First-principles data

When the neutral Ni vacancy (V_Ni) (4-fold site) in Sr2RhNi3Sb4 in #115 (30-site supercell) is calculated with BEEF-vdW, the electronic DOS in a window of about ±0.4 eV centered on the Fermi energy is 0.611 states/eV per atom.
We ran DFT-r2SCAN on Ta-site Sr (Sr_Ta) in wolframite-type gallium tantalate (1 of 4 replaced) and found that its average distance from the dopant site to its 6 nearest neighbors is 2.561 Å and its change in average atomic volume is 3.798 %.
We ran DFT-HSE06 on vanadium-site Pd (Pd_V) (site 3 of 3) in BaV3O8 in #11 (1 of 12 replaced) (remark: doubtful) and found that its computed maximum gap around the Fermi energy is 1.441 eV.
When Al8Si in #139 is calculated with DFT-HSE06 (remark: doubtful), the electronic DOS in a window of about ±0.2 eV centered on the Fermi energy is 0.367 states/eV per atom.
When Ta-site Ge (Ge_Ta) in anti-CdI2-type tantalum hemicarbide (1 of 18 replaced) is calculated with r2SCAN+SOC, the electronic DOS in a window of about ±0.4 eV centered on the Fermi energy is 0.234 states/eV per atom.
We ran r2SCAN+D3(BJ) on Ca2GeP2 in Cmc21 and found that its directionally averaged hole effective mass (harmonic mean) is 0.256 m_e.
We ran DFT-HSE06 on L10 AuCu in #123 and found that its electronic DOS in a window of about ±0.4 eV centered on the Fermi energy is 0.197 states/eV per atom.
When vanadium-site Mn (Mn_V) in α-vanadium(V) oxide (25% Mn doping) is calculated with r2SCAN+rVV10, the total spin magnetic moment of the cell is 2 μ_B and the highest spin moment of any atom is 1.676 μ_B.
When a sheet of NiTa2Se6 in C2/m (1 layer) is calculated with r2SCAN+D3(BJ), the electronic DOS in a window of about ±0.2 eV centered on the Fermi energy is 0.167 states/eV per atom.
When zinc metatitanate (010) in #36 (20.5 Å thick film) is calculated with PBEsol+U, the electron affinity χ is 3.28 eV.
When a (100) slab of BaNiO2 (approximately 14 Å thick, with Se on the outermost O sites) is calculated with DFT-PBEsol, the net magnetization is 0.04 μB/atom.
We ran DFT-r2SCAN on Ta4MoWO12 in #12 and found that its crystal density is 9.499 g/cm3, its average nearest-neighbor distance ⟨dNN⟩ is 2.004 Å, its unit cell dimension a is 10.35 Å, its unit-cell edge length b is 8.948 Å, its unit-cell parameter c is 5.139 Å and its β (conventional cell) is 118.5 °.